| compound | symmetry | case | method | remark | isotropic ¹⁰³Rh hyperfine coupling a [MHz] | axial ¹⁰³Rh hyperfine coupling b (A∥ = a + 2b) [MHz] |
|---|---|---|---|---|---|---|
| 4H-SiC | P63mc | Rh on Si's site, 4H polytype, charge -1, spin 1, on the hexagonal site of Si, about Cs symmetry, nucleus: Rh with 4 C at 2.01 to 2.08 Å, part of the defect and with the most spin | DD-PBE0 on HSE06 geometries | transition-metal guests' couplings missed their lab check; the ground state is unsure; the orbital term is left out, and may be large | 17.4 | 9.29 |
| MgO | Fm-3m | Rh on Mg's site, charge +2, spin 1/2, about D4h symmetry, nucleus: Rh with 6 O at 1.99 to 2.04 Å, part of the defect and with the most spin | DD-PBE0 on HSE06 geometries | transition-metal guests' couplings missed their lab check; the orbital term is left out, and may be large | 49.8 | 26.2 |